Simulation summary

## single interstitial Na atom in a-SrTiO3, q = +1, midgap Fermi level, mean over the most stable site in each supercell
PBEsol on r²SCAN geometries results
remark: not checked against measurements; a learned potential made the glass
solution energy relative to bulk Na: -1.60 eV
solution energy referenced to the isolated Na atom: -2.75 eV

## bare amorphous InGaZnO4, N atom (bonded to 2 C and Hf, and to Zn of the surface) of intact adsorbed HfCp(NMe2)3, coverage 0.86 per nm²
HSE06 ΔSCF on r²SCAN+rVV10 geometries results
remark: its lab check passed, but had no case like this; one small patch, and a learned potential made the glass
BE(N 1s) relative to E_vac of the surface prior to adsorption (single-line experimental calibration): 404.37 eV

## the gas-phase reaction SbH2(NHtBu) → SbH2 + NHtBu
ωB97M(2)//PBE0-D3(BJ) results
remark: not checked against measurements
reaction enthalpy for bond cleavage at 298 K: 238.8 kJ/mol

## amorphous Ga-Zn oxide (Ga:Zn = 1:5), Zn atom (with a share of the trapped electrons; neighbours O at 1.93 and 1.98 Å; nearest metal Zn at 2.53 Å; 1.45 Å from the defect) at an O vacancy (charge 0; the missing O was bonded to 4 Zn; nearest metals Zn at 1.5 Å, Zn at 1.7 Å, Zn at 2.0 Å, Zn at 2.1 Å and Zn at 2.8 Å)
LAK on r²SCAN geometries results
remark: such values missed their lab check; a learned potential made the glass
⁶⁷Zn quadrupole coupling constant (C_Q): 36.5 MHz
asymmetry parameter η of the electric field gradient tensor: 0.24

## single Ru adatom on Nb(1 ML, pseudomorphic)/W(110)
r²SCAN+rVV10 results
remark: this method missed its lab check on metal adatoms; the added element's arrangement is assumed
adsorption energy relative to the free atom (negative = bound): -6.258 eV

## pair of neutral Ni atoms in vacuum, most stable electronic state found, E = 0 for the dissociated atoms
scalar-relativistic MP2 results
remark: not checked against measurements
interaction energy at a separation of 0.6 Å: 626.4 eV
interaction energy at a separation of 0.7 Å: 355.1 eV
interaction energy at a separation of 0.8 Å: 212.4 eV
interaction energy at a separation of 0.9 Å: 126.5 eV
interaction energy at a separation of 1 Å: 74.15 eV
interaction energy at a separation of 1.1 Å: 43.06 eV

## fluorinated α-phase Al2O3(0001) with 15.3 F per square nanometre, reaction Al* + 3 F* + 3 HBr(g) → Al vacancy + AlBr3(g) + 3 HF(g) at a top Al atom (originally bonded to 3 O and 3 F), 1.37 nm² surface cell
HSE06-D3(BJ)//r²SCAN+rVV10 results
remark: r2SCAN+rVV10 missed its lab check on which materials etch
energy of the overall reaction per atom removed: 4.99 eV

## Zn and Hf co-doped wurtzite AlN (8.33% and 8.33% of cation sites, respectively), (0001) film, -1% biaxial strain, one Al40Zn4Hf4N48 SQS
DFT (LDA) results
remark: the same calculation in r2SCAN+rVV10 missed its lab check
electromechanical coupling coefficient k_t²: 8.0 %

## reaction Ni(iPr-dad)2(g) + 4 SiH2I2(g) → NiSi2(s) + iPr-dad(g) + 2 SiI4(g) + CH3CHCH2(g) + CH2CCH2(g) + 2 HCN(g) + 6 H2(g), iPr-dad: 1,4-diisopropyl-1,4-diazabutadiene
r²SCAN+rVV10//rev-vdW-DF2 results
remark: this method missed its lab check, putting depositions too far uphill
ΔE_elec of reaction: 5.73 eV
reaction Gibbs energy at 200 °C with all gaseous species at partial pressures of 1 bar: -0.53 eV
reaction Gibbs energy at 300 °C with all gaseous species at partial pressures of 1 bar: -1.64 eV
reaction Gibbs energy at 400 °C with all gaseous species at partial pressures of 1 bar: -2.75 eV

## clean (010) facet of β-Ga2O3, reaction Ga* + HCOOH(g) → Ga(HCOO)* + H* (on O) at a top Ga atom (originally bonded to 3 O), 1.37 nm² surface cell
RPBE//r²SCAN+rVV10 results
remark: not checked against measurements; the surface is metastable, as it has a lower form
reaction energy ΔE for taking up the ligand: -2.28 eV

## Zr adatom on Al-terminated L12 Al3Zr(110), bulk-terminated, minimum-surface-energy termination
RPBE + transition-state theory with r²SCAN vibrations results
remark: the same calculation in r2SCAN missed its lab check on pure metals' adatoms
log10[D_d (cm²/s)] across [001] at T = 300 °C: -13.2
log10 [δ_sD_s (cm³/s)] across [001], 100 °C, stoichiometric compound: -39.2
log10 [δ_sD_s (cm³/s)] across [001], 300 °C, stoichiometric compound: -28.8
log10 [δ_sD_s (cm³/s)] across [001], 400 °C, stoichiometric compound: -26.0

## AlN(0001) with a mixed 3:1 NH2:NH3 termination, one group on every top Al atom, reaction RuCpEt(CO)2 → Ru(C5H5)Et(CO)* + CO (RuCpEt(CO)2 = dicarbonyl(cyclopentadienyl)(ethyl)ruthenium), surface cell area 1.00 nm², p = 10 Pa
transition-state theory on optB88-vdW//r²SCAN+rVV10 results
remark: r2SCAN+rVV10 missed its lab check on sticking probabilities; a lower path may exist; the polar slab has an unscreened field
Arrhenius activation energy at 250 °C, relative to the adsorbed state: 2.05 eV
log10 of the rate constant from the adsorbed state in s⁻¹ at 250 °C: -5.9
log10 of the back-reaction rate constant in s⁻¹ at 250 °C: 7.6
log10 γ (γ = reaction probability per collision) at 250 °C: -17.5

## splitting of chemisorbed PF3 into adsorbed PF2 and a fluorine adatom on Si-terminated Mo3Si(110)
rev-vdW-DF2 results
remark: this method missed its lab check
forward activation barrier from the adsorbed reactant: 0.84 eV
transition-state energy referenced to the vapor-phase reactant: -0.60 eV

## dissociative ionization of gaseous WCl3(OH) by electron impact to give WCl3 + OH⁺ + 2 e⁻
CCSD(T)//ωB97X-D3(BJ) results
remark: not checked against measurements
minimum energy thermochemically required for the reaction at 0 K: 17.04 eV

## gaseous SiMe2(OAc), name: (acetato)dimethylsilicon
ωB97M-V//ωB97X-D3(BJ) results
remark: not checked against measurements
adiabatic ionisation potential (AIP): 5.17 eV

## H_i defect in amorphous In-Ga-Zn oxide, cation ratio In:Ga:Zn = 5:1:6, E_F − E_CBM = 0, Δμ = 0 with respect to ½H2
DFT-HSE06 results
remark: a learned potential made the glass; not checked against measurements
sample-to-sample standard deviation of the lowest-energy-site formation energy, charge state +1: 0.15 eV
standard deviation σ over samples of the formation energy E_f(q = -1) at each sample's most stable site, with q = -1 limited to hydride geometries: 0.19 eV

## an extra Pb atom in fluorosilicate glass (SiOF) with 7% F, charge +2, Fermi level at mid-gap, mean over cells' lowest sites
DD-PBE0 on r²SCAN geometries results
remark: not checked against measurements; the glass is a bond-switching model
solution energy referenced to the isolated Pb atom: -1.27 eV

## gaseous MoClI, name: chloroiodomolybdenum
ωB97M-V//ωB97X-D3(BJ) results
ground-state spin multiplicity (2S + 1): 5

## step c-[CH(SiCl)CHCHCHCH](ad) → c-[CH(Si)CHCHCHCH](ad) + Cl(ad) on the Si-terminated (112) facet of tetragonal-phase MoSi2
harmonic transition-state theory on rev-vdW-DF2 results
remark: this method missed its lab check on barriers; the surface itself rearranges
log10(k_1/s⁻¹), forward step, T = 200 °C: 7.7
log10(k_1/s⁻¹), forward step, T = 300 °C: 8.8
log10(k_1/s⁻¹), forward step, T = 400 °C: 9.5
log10 of the reverse rate constant in s⁻¹ at 300 °C, per site at unit coverages: 6.7

## clean Ir(111), C atom (bonded to 2 H, O and C; one of 4 alike) of intact adsorbed Si(OEt)4, at a coverage of 0.98/nm²
RPBE ΔSCF on r²SCAN+rVV10 geometries results
remark: not checked against measurements
core-level C 1s binding-energy shift (relative to C bonded to 2 H, O and C in gaseous Si(OEt)4, after adding the adsorbate-free surface's work function): -0.47 eV

## amorphous SiO2 surface with OH at an areal density of 4.1 nm⁻², O atom (in C4H8O; bonded to C, and to Si of the surface; accepting an H bond from O) of reacted butanal (inserted into a surface Si-O bond), at a coverage of 0.69/nm²
PBEsol ΔSCF on r²SCAN+rVV10 geometries results
remark: not checked against measurements; one small patch, and a learned potential made the glass; the surface is metastable, as it has a lower form; other products may be lower
core-level O 1s binding-energy shift (relative to O bonded to C in gaseous butanal): 0.19 eV

## monolayer MoS2 on a polar monolayer of α-In2Se3-type Ga2S3, 2×2 on √3×√3 cells, rotated by 30°, the polar layer strained to fit, the polar layer's dipole away from MoS2, which lies on its sixfold side
optB86b-vdW results
remark: not checked against measurements
interlayer binding energy E_b: 18.93 meV Å⁻²
distance from the top atomic plane of the lower layer to the bottom atomic plane of the upper layer: 3.320 Å
electrostatic potential difference (top vacuum minus bottom vacuum): -1.406 V

## reaction Ru(EtCp)(dmpd)* → Ru(CH3C(CH)CHC(CH2)CH3)(EtCp)* + H* on Ru(0001) precovered with 1.3 dmpd per nm², 1.59 nm² cell, dmpd: 2,4-dimethylpentadienyl
optB88-vdW//rev-vdW-DF2 results
remark: the same calculation in rev-vdW-DF2 missed its lab check on clean surfaces' barriers; any barrier to entering the layer is left out
transition-state energy referenced to the vapor-phase reactant: -0.44 eV

## the reaction Ta(HF)(NH)F* → Ta(NH)F* + HF* on N-terminated ε-TaN(10-11)
rev-vdW-DF2 results
remark: this method missed its lab check; freeing the products takes more than this barrier; a reactant or product has no intact minimum
forward activation barrier from the adsorbed reactant: 0.37 eV

## gas-phase ligand exchange Ru(EtCp)2 + Al(CH3)3 → Ru(EtCp)(CH3) + Al(EtCp)(CH3)2
ωB97X-D3(BJ) results
TS entropy at 298 K and 1 bar relative to separated reactants (singlet pathway, step 2 of 2): -196.0 J/(mol K)
ΔZPVE (TS minus isolated reactants, singlet PES, step 2 of 2): 4.2 kJ/mol

## the reaction Pt(MeCp)(CH3)3* → Pt(CH3)3* + (MeCp)* on Si-terminated PtSi(011) (axes b < a < c)
optB88-vdW//rev-vdW-DF2 results
remark: the same calculation in rev-vdW-DF2 missed its lab check; further bonds break past the saddle
forward activation barrier from the adsorbed reactant: 0.80 eV
transition-state energy referenced to the vapor-phase reactant: -0.31 eV

## gas-phase dissociative electron attachment e⁻ + AsHPh → AsH⁻ + Ph
B2GP-PLYP-D3(BJ)//ωB97X-D3(BJ) results
remark: not checked against measurements
minimum energy thermochemically required for the reaction at 0 K: 2.10 eV

## C2H4/C54-TiSi2(001), clean surface, undissociated, 0.64 molecules/nm²
r²SCAN+rVV10 results
remark: the thin slab distorts; the surface is metastable, as it has a lower form
Bader net charge on the adsorbed molecule or its fragments: -1.41 e
ΔΦ: -0.13 eV

## β-trisilicon tetranitride (space group P63/m), v_Si, total spin moment of 1 μB in the -3 charge state and 0 μB in the -4 charge state
DFT-HSE06 results
remark: an unsure charge correction; such values missed their lab check
emission bandwidth at 0 K for electron capture by a center of charge -3: 0.62 eV
emission FWHM at 0 K for hole capture in charge state -4: 0.55 eV

## 2% biaxially compressed free-standing ML 2H-WS2 containing one N_S defect
DFT-HSE06 results
remark: the carrier is lower when delocalised; such values missed their lab check
(+/0) donor level above the valence band: -0.32 eV
(+/0) donor level below the conduction band: 2.87 eV
vacuum-aligned ε(+1/0): -6.35 eV

## N_O defect in a-In-Zn-O (In/Zn = 2/1), O site with d(O–Zn) = 2.09 Å and d(O–In) = 2.15, 2.17, 2.21 Å in the defect-free cell, ε_F at CBM, μ = ½E(N2) and ½E(O2)
DD-PBE0 results
remark: a learned potential made the glass; not checked against measurements, and a related check on crystals missed; a single hole may be bound too weakly; one site in one model
energy of formation for charge state 0: 4.68 eV

## SiH3N(CH3)2 + CH3 → SiH3N(CH2)(CH3) + CH4 (abstraction, gas phase)
PBE0-D3(BJ)//ωB97X-D3(BJ) results
enthalpy of reaction at 298 K: -57.4 kJ/mol